First-principles data

DFT (r2SCAN) run on Zr2ON2 [Fddd] finished: density ρ = 5.36 g/cm³, E_coh per atom = 6.98 eV atom⁻¹
DFT (r2SCAN) run on Mo-Re-Pt compound MoRePt₂ [Pmm2] finished: density ρ = 18.68 g/cm³, energy above the lowest-energy combination of other phases = 114 meV atom⁻¹, E_coh per atom = 6.36 eV atom⁻¹, density of states at the Fermi level = 0.64 per eV per atom
DFT (PBE) run on PbF4 [I4/mmm] finished: density ρ = 5.50 g/cm³, energy above the lowest-energy combination of other phases = -138 meV atom⁻¹, E_coh per atom = 3.35 eV atom⁻¹ [measured: density 6.7 g/cm³ (293 K), cohesive energy 3.02 eV per atom (heats of formation)]
r2SCAN+rVV10 run on VCl3 [R-3] finished: density ρ = 2.92 g/cm³, energy above the lowest-energy combination of other phases = -53 meV atom⁻¹, E_coh per atom = 3.91 eV atom⁻¹ [measured: density 2.87 g/cm³ (X-ray density), cohesive energy 3.76 eV per atom (heats of formation)]
DFT (r2SCAN) run on GeLiN₃Si [Cc] finished: density ρ = 4.00 g/cm³, energy above the lowest-energy combination of other phases = 4 meV atom⁻¹, E_coh per atom = 4.97 eV atom⁻¹
r2SCAN+rVV10 run on sodium bismuth oxide NaBiO₂ [Fdd2] finished: density ρ = 7.30 g/cm³, energy above the lowest-energy combination of other phases = 40 meV atom⁻¹, E_coh per atom = 3.83 eV atom⁻¹
r2SCAN+U run on Cs2HfCl6 [Fm-3m] finished: density ρ = 3.78 g/cm³, energy above the lowest-energy combination of other phases = -125 meV atom⁻¹ [measured: density 3.9 g/cm³ (single crystal)]
DFT (r2SCAN) run on As₂La₂MnS [Pmmn] finished: density ρ = 5.48 g/cm³, E_coh per atom = 4.91 eV atom⁻¹, density of states at the Fermi level = 0.02 per eV per atom
DFT (r2SCAN) run on Dy-Mo-Al compound DyMo₂Al₄ [I4/mmm] finished: density ρ = 6.39 g/cm³, energy above the lowest-energy combination of other phases = 9 meV atom⁻¹, density of states at the Fermi level = 0.45 per eV per atom
DFT (r2SCAN) run on foordite Nb₂O₆Sn finished: density ρ = 5.67 g/cm³, energy above the lowest-energy combination of other phases = -29 meV atom⁻¹, E_coh per atom = 6.27 eV atom⁻¹
r2SCAN+U run on ordered W₀.₅Mo₀.₅O₃ [P2₁/c] finished: density ρ = 5.86 g/cm³, energy above the lowest-energy combination of other phases = 3 meV atom⁻¹
DFT (PBE) run on lithium zinc silicide Li₅Zn₂Si [P6̄m2] finished: density ρ = 2.40 g/cm³, energy above the lowest-energy combination of other phases = 106 meV atom⁻¹, E_coh per atom = 1.99 eV atom⁻¹, density of states at the Fermi level = 0.46 per eV per atom
DFT (r2SCAN) run on tantalum beryllium carbide TaBe₄C₃ [R3̄m] finished: density ρ = 6.69 g/cm³, energy above the lowest-energy combination of other phases = 24 meV atom⁻¹, E_coh per atom = 6.11 eV atom⁻¹, density of states at the Fermi level = 0.11 per eV per atom
DFT (r2SCAN) run on HgO₆Se₂Sr [P2₁/c] finished: density ρ = 5.22 g/cm³, energy above the lowest-energy combination of other phases = 35 meV atom⁻¹, E_coh per atom = 3.78 eV atom⁻¹
r2SCAN+U run on bismuth chromium oxide Bi₃CrO₆ [P2₁/m] finished: density ρ = 7.79 g/cm³, energy above the lowest-energy combination of other phases = 55 meV atom⁻¹
DFT (r2SCAN) run on Yb-Lu-Mg compound YbLuMg₂ [Fm3̄m] finished: density ρ = 6.08 g/cm³, energy above the lowest-energy combination of other phases = 39 meV atom⁻¹, E_coh per atom = 2.50 eV atom⁻¹, density of states at the Fermi level = 1.20 per eV per atom
DFT (r2SCAN) run on InAsF6 [R-3] finished: density ρ = 4.17 g/cm³, energy above the lowest-energy combination of other phases = 279 meV atom⁻¹, E_coh per atom = 3.58 eV atom⁻¹
DFT (r2SCAN) run on hexagonal BaS₃Ti [P6₃/mmc] finished: density ρ = 4.02 g/cm³, energy above the lowest-energy combination of other phases = 13 meV atom⁻¹, E_coh per atom = 5.05 eV atom⁻¹
r2SCAN+rVV10 run on ordered Cs₀.₂₅Rb₀.₅K₀.₂₅Cl [I4/mmm] finished: density ρ = 3.35 g/cm³, energy above the lowest-energy combination of other phases = 30 meV atom⁻¹, E_coh per atom = 3.34 eV atom⁻¹
DFT (r2SCAN) run on silver magnesium aluminum fluoride AgMgAlF₆ [Imma] finished: density ρ = 3.64 g/cm³, energy above the lowest-energy combination of other phases = 20 meV atom⁻¹, E_coh per atom = 4.74 eV atom⁻¹
DFT (r2SCAN) run on manganese cobalt aluminum carbide Mn₃Co₄AlC [Pmmm] finished: density ρ = 7.22 g/cm³, E_coh per atom = 4.56 eV atom⁻¹, density of states at the Fermi level = 0.59 per eV per atom
DFT (r2SCAN) run on Cs5BiCrO3 [P21/m] finished: density ρ = 4.30 g/cm³, E_coh per atom = 3.13 eV atom⁻¹
DFT (r2SCAN) run on Cs-Ni-Pb-Sn compound CsNi₃PbSn₄ [P3m1] finished: density ρ = 6.87 g/cm³, energy above the lowest-energy combination of other phases = 60 meV atom⁻¹, E_coh per atom = 3.58 eV atom⁻¹, density of states at the Fermi level = 0.58 per eV per atom
r2SCAN+U run on tavorite FFeLiO₄P finished: density ρ = 3.37 g/cm³, energy above the lowest-energy combination of other phases = -16 meV atom⁻¹
DFT (r2SCAN) run on calcium aluminum nitride Ca₃AlN₃ [Cmcm], no spin finished: density ρ = 2.86 g/cm³, E_coh per atom = 4.57 eV atom⁻¹ [measured: Ca3AlN3 (monoclinic, P21/c): density 2.993 g/cm³ (single crystal, calculated from X-ray cell)]
DFT (r2SCAN) run on La-Pd-Al compound LaPd₂Al₃ [P6/mmm] finished: density ρ = 6.44 g/cm³, energy above the lowest-energy combination of other phases = -48 meV atom⁻¹, E_coh per atom = 4.70 eV atom⁻¹, density of states at the Fermi level = 0.42 per eV per atom
r2SCAN+rVV10 run on Br₂ClCsHg [P4/mbm] finished: density ρ = 5.26 g/cm³, energy above the lowest-energy combination of other phases = 10 meV atom⁻¹, E_coh per atom = 2.44 eV atom⁻¹
r2SCAN+U run on Co2OCl2 [Fddd] finished: density ρ = 4.13 g/cm³
DFT (PBE) run on scandium rhodium boride ScRh₃B₂ [P6/mmm] finished: density ρ = 8.15 g/cm³, energy above the lowest-energy combination of other phases = 27 meV atom⁻¹, E_coh per atom = 6.29 eV atom⁻¹, density of states at the Fermi level = 0.45 per eV per atom
DFT (r2SCAN) run on vanadium tungsten silicide V₂WSi [Ama2] finished: density ρ = 9.69 g/cm³, energy above the lowest-energy combination of other phases = -3 meV atom⁻¹, E_coh per atom = 5.94 eV atom⁻¹, density of states at the Fermi level = 0.42 per eV per atom
DFT (r2SCAN) run on ClFe₃O₆Sr₂ [P4̄2₁m] finished: density ρ = 3.50 g/cm³, energy above the lowest-energy combination of other phases = 45 meV atom⁻¹, E_coh per atom = 5.20 eV atom⁻¹
DFT (r2SCAN) run on palladium zirconium sulfide PdZrS₂ [P3m1] finished: density ρ = 5.57 g/cm³, energy above the lowest-energy combination of other phases = 91 meV atom⁻¹, E_coh per atom = 5.19 eV atom⁻¹